First-principles data

* Si(100)-(2×1), with one H on each dimer atom, etch step (*Si)SiF3 + HF(g) + NH3(g) → *SiH + NH3(g) + SiF4(g) (HF breaking the last Si-Si back bond, with NH3 as the proton's relay; once the site has reacted with 2 HF), 1.18 nm² cell: transition-state theory on r2SCAN+rVV10 (remark: this method missed its lab check on barriers; a higher saddle may lie on the way) log10 of the kinetic constant in s⁻¹ for going from an intermediate over the transition state at 25 °C 3.3, log10 of the kinetic constant in s⁻¹ for going from an intermediate over the transition state at 250 °C 7.6, log10 of the kinetic constant in s⁻¹ for going from an intermediate over the transition state at 600 °C 9.9